Simulation summary

Q: What does PBE give for ordered Sn0.25Ge0.5Si0.25O2 [Pmmm, no. 47] (-1% uniaxial deformation along [010])?
A: The longest Si–neighbour distance in the first coordination sphere is 1.895 Å and the mean ε_trans is 0.147 %.

Q: What does PBE give for HfSnO4 [Cmmm] (+2% biaxial strain in the (001) plane)?
A: The cell volume per atom is 13.1 Å3/atom.

Task: estimate the PBEsol result for La1 N1 O2 Zr1 [I212121, no. 24] (same cell size and shape as LaTiNO2) (remark: doubtful).
Answer: harmonic average of the effective mass of holes over crystal directions 1.045 mₑ

Q: What does r2SCAN give for NbRe2 [P-3m1]?
A: The cell volume per atom is 15.9 Å3/atom.

Q: What does r2SCAN give for SnGeSi2O8 [P3]?
A: The cell volume per atom is 17.8 Å3/atom.

Task: estimate the MACE-MPA-0 (machine-learned potential) result for Ge1 N4 O2 Pb1 Si2 [P1, no. 1].
Answer: heat of formation -0.87 eV/atom

Q: What does PBEsol give for Mg3 Se1 Te2 [P-3m1, no. 164]?
A: The harmonic average of the effective mass of holes over crystal directions is 0.313 mₑ, the Hill-averaged shear modulus G_H is 35.51 GPa, the VRH-averaged elastic modulus E is 87.51 GPa, the elastic constant C11 is 100.5 GPa and the elastic constant C12 is 30.77 GPa.

Q: What does MEAM (force field) give for Co4 Mn1 Ni3 [P-4m2, no. 115] (biaxial ε_∥ = -0.8%, (100) plane)?
A: The strain energy per atom is 1.110 meV per atom and the mean in-plane stress (negative in compression) is -2.020 GPa.